{"compound": "short-circuited W(110)/Hf0.5Zr0.5O2(001)/W(110) capacitor with a polar Pca2_1 film", "system": "8 cation planes thick, ordered alloy, bcc W strained to fit the film, abrupt single-domain model, polarization counted from cubic fluorite, with 1/2 O removed and 1/2 N added for each outermost cation at its top interface, polarized toward the top interface", "method": "r2SCAN+rVV10", "remark": "not checked against measurements", "P_⊥(mid-film)/P_⊥(bulk) [%]": 95}
{"compound": "NiSi2/AlN/NiSi2 stack in short circuit ((0001)-oriented wurtzite film, Si-terminated (111) electrodes)", "system": "8-cation-layer film, CaF2-type NiSi2 strained to the film lattice, abrupt monodomain model", "method": "r2SCAN+rVV10", "remark": "not checked against measurements; the electrode is strained by up to 5.8%; an electrode reconstructed", "P_⊥(mid-film)/P_⊥(bulk) [%]": 102}
{"compound": "a shorted capacitor of tetragonal (P4mm) PbZr0.5Ti0.5O3 (001) between Ag(001) electrodes", "system": "17 cation planes thick, ending in (Zr,Ti)O2, ordered alloy, fcc Ag strained to fit the film, abrupt single-domain model", "method": "r2SCAN+rVV10", "remark": "not checked against measurements; a band edge is near the Fermi level in r2SCAN+rVV10, so carriers may spill into the film", "P_⊥(mid-film)/P_⊥(bulk) [%]": 86}
{"compound": "wurtzite-structured Al0.67Sc0.33N(0001) thin film with hafnium (0001) top and bottom electrodes shorted together", "system": "8 cation layers thick, ordered alloy with zigzag minority-cation chains, hcp Hf strained to match the film, single domain", "method": "r2SCAN+rVV10", "remark": "not checked against measurements; an interface reacted; a band edge is near the Fermi level in r2SCAN+rVV10, so carriers may spill into the film", "P_⊥(mid-film)/P_⊥(bulk) [%]": 102}
{"compound": "TiN/o-Hf0.5Zr0.5O2/TiN stack in short circuit ((001)-oriented Pca2_1 film, Ti-terminated (111) electrodes)", "system": "film: 8 cation layers of ordered alloy, electrodes: rock-salt TiN strained to film, model: abrupt and single-domain, P reference: cubic fluorite, top interface: 1/2 N added per outermost cation, P direction: toward top", "method": "r2SCAN+rVV10", "remark": "not checked against measurements; a band edge is near the Fermi level in r2SCAN+rVV10, so carriers may spill into the film", "P_⊥(mid-film)/P_⊥(bulk) [%]": 89}
{"compound": "ZrN/GaN/ZrN stack in short circuit ((0001)-oriented wurtzite film, N-terminated (111) electrodes)", "system": "thickness 8 cation planes, B1-ZrN strained in plane to the ferroelectric, atomically sharp interfaces, monodomain", "method": "r2SCAN+rVV10", "remark": "not checked against measurements; carriers spilled into the film in r2SCAN+rVV10, so barriers and fields reflect a pinned band edge, not the interface", "P_⊥(mid-film)/P_⊥(bulk) [%]": 102}
{"compound": "ZrB2/o-HfO2/ZrB2 stack in short circuit ((001)-oriented Pca2_1 film, B-terminated (0001) electrodes)", "system": "single-domain film of 8 cation layers, sharp interfaces, ZrB2 (AlB2 structure) strained to the film lattice, P relative to cubic fluorite", "method": "r2SCAN+rVV10", "remark": "not checked against measurements", "P_⊥(mid-film)/P_⊥(bulk) [%]": 118}
{"compound": "a shorted capacitor of polar (Pca21) ZrO2 (001) between Ta-ended TaC(111) electrodes", "system": "8 cation planes thick, rock-salt TaC strained to fit the film, abrupt single-domain model, polarization counted from cubic fluorite", "method": "r2SCAN+rVV10", "remark": "not checked against measurements", "P_⊥(mid-film)/P_⊥(bulk) [%]": 113}